Calculations on a CaTaIr(101) slab (No. 129) (11.2 Å thick film) with DFT-r2SCAN yield a work function of 3.76 eV.

With DFT-PBEsol, we obtain for a ScRuIn(10-10) slab (No. 189) (17.5 Å thick film) a work function of 4.27 eV.